Formula & Space group & Theory & V/N [Å³ per atom] \\
\hline
In$_{2}$Al$_{2}$AsBi$_{3}$ & R3m & DFT-r2SCAN & 32.7 \\